Computed values

| Crystal | Space group | Case | Method | Result | experimental value |
|---|---|---|---|---|---|
| fcc Ca | Fm-3m, No. 225 | - | GGA-PBEsol | length of lattice vector a 5.455 angstrom | a = 5.56 Å (fcc, X-ray diffraction) |
| Mg2Cu | Fddd | - | GGA-PBEsol | length of lattice vector a 5.216 angstrom; unit-cell edge length b 8.922 angstrom; cell parameter along the c axis 18.153 angstrom | a = 9.07 Å (oF48, on the paper's own axes) |
| tetragonal GeLi2O5Ti | P4/nmm, No. 129 | at the r2SCAN geometry | r²SCAN with independent particles and G0W0's gap, at long wavelengths | refractive index n 1.78; n_max − n_min 0.0742 | - |
| MgO | Fm-3m | - | optB86b-vdW | frequency of the q = 0 transverse optical mode 386 cm⁻¹ | zone-centre TO phonon = 401 cm⁻¹ (295 K, from oscillator fit to reflectance, infrared reflectance) |